Calculated properties

triclinic FeSi4As4 in P1, Ge_As center, Wyckoff position 1a (0.33, 0.23, 0.77) | r2SCAN with HSE06 band edges (remark: further charges may be stable) | transition level above valence band (0/-1) 0.84 eV | transition level below conduction band (0/-1) 0.90 eV
hexagonal La2O3 in P-3m1, N_O-Sr_La associate | r2SCAN (remark: the host may rearrange around N_O–Sr_La(+2); the host may rearrange around N_O–Sr_La(+1)) | transition level above valence band (+2/+1) 1.25 eV
cubic Li3AlN2 in Ia-3, N_Al center | r2SCAN with HSE06 band edges | transition level above valence band (+2/+1) 0.74 eV | transition level below conduction band (+2/+1) 3.41 eV | transition level above valence band (+1/0) 0.98 eV | transition level below conduction band (+1/0) 3.17 eV | transition level above valence band (0/-2) 2.28 eV | transition level below conduction band (0/-2) 1.87 eV
orthorhombic LiSi2N3 in Cmc21, N_i center | HSE06 (remark: further charges may be stable) | transition level above valence band (+2/+1) 0.78 eV | transition level below conduction band (+2/+1) 5.72 eV | transition level above valence band (+1/0) 2.55 eV | transition level below conduction band (+1/0) 3.95 eV | transition level above valence band (0/-1) 2.72 eV | transition level below conduction band (0/-1) 3.78 eV
monoclinic CdSO4·H2O in P21/c, V_O center, Wyckoff 4e, x = 0.28, y = 0.1, z = 0.23 | HSE06 (remark: further charges may be stable) | transition level above valence band (+2/0) 2.59 eV | transition level below conduction band (+2/0) 3.03 eV
Cd5TeS4 in I-4m2, interstitial H | DD-RSH-CAM (remark: further charges may be stable) | transition level above valence band (+1/-1) 1.66 eV | transition level below conduction band (+1/-1) 0.10 eV
monoclinic BaSn2O2(OH)2 in P21/m, N_O center, Wyckoff 2e, x = 0.79, y = 0.25, z = 0.71 | HSE06 (remark: further charges may be stable) | transition level above valence band (+1/0) 0.28 eV | transition level below conduction band (+1/0) 2.37 eV | transition level above valence band (0/-1) 0.55 eV | transition level below conduction band (0/-1) 2.10 eV
rhombohedral BiSc(BO3)2 in R-3, V_Bi center | HSE06 | transition level above valence band (+1/-1) 0.67 eV | transition level below conduction band (+1/-1) 4.46 eV | transition level above valence band (-1/-3) 0.83 eV | transition level below conduction band (-1/-3) 4.29 eV
rhombohedral HgInAsSe in R3m, O_As center | r2SCAN+rVV10 with HSE06 band edges | transition level above valence band (+1/0) 0.20 eV | transition level below conduction band (+1/0) 0.00 eV
Ba2GaNbO6 in Fm-3m, V on Nb's site | HSE06 (remark: further charges may be stable) | transition level above valence band (+2/0) 1.00 eV | transition level below conduction band (+2/0) 3.81 eV | transition level above valence band (0/-1) 2.26 eV | transition level below conduction band (0/-1) 2.55 eV | transition level above valence band (-1/-2) 3.07 eV | transition level below conduction band (-1/-2) 1.74 eV
hexagonal La3AgSiS7 in P63, P_Si center | r2SCAN with HSE06 band edges (remark: further charges may be stable) | transition level above valence band (+1/-1) 2.23 eV | transition level below conduction band (+1/-1) 0.57 eV | transition level above valence band (-1/-3) 2.61 eV | transition level below conduction band (-1/-3) 0.19 eV
hexagonal SrSnSi3O9 in P-6c2, N_O center, Wyck. 6k, x/a = 0.42, y/b = 0.29, z/c = 0.25 | DD-RSH-CAM | transition level above valence band (0/-1) 4.67 eV | transition level below conduction band (0/-1) 3.63 eV
Cs3Bi2Br9 in P-3m1, interstitial H | r2SCAN+rVV10 with HSE06 band edges (remark: further charges may be stable) | transition level above valence band (+1/-1) 1.79 eV | transition level below conduction band (+1/-1) 1.34 eV
monoclinic RhSbP in P21/c, C_P center | HSE06 | transition level above valence band (0/-1) 0.00 eV | transition level below conduction band (0/-1) 0.73 eV
diamond-cubic Ge in Fd-3m, Bi_Ge center | HSE06 | transition level above valence band (+1/0) 0.77 eV | transition level below conduction band (+1/0) 0.00 eV; vs experiment: Ge (Fd-3m): defect level below the conduction band 12.68 meV (for Bi, donor), defect level below the conduction band 12 meV, or 0.012 eV (for Bi, donor, ground state A1)
wurtzite BeTe, Be_i center | DD-RSH-CAM | transition level above valence band (+2/+1) 1.39 eV | transition level below conduction band (+2/+1) 1.76 eV | transition level above valence band (+1/0) 1.77 eV | transition level below conduction band (+1/0) 1.38 eV | transition level above valence band (0/-1) 2.29 eV | transition level below conduction band (0/-1) 0.86 eV